Simulation summary

compound  space group  system  functional  result
CaGa4  I4/mmm  -  MS-B86bl  atomic volume 21 A^3/atom
Ag2CdPbSe2Te2  Fmm2  -  r2SCAN+rVV10  electronic density of states near the Fermi level (within about 0.2 eV) 0.241 states/eV per atom
Ge3O4  P21/c  -  optB88-vdW  atomic volume 14 A^3/atom
Li2TeIBr5  Cm  +1% uniaxial strain along [100]  HSE06+D3  calculated VBM–CBM gap 2.8 eV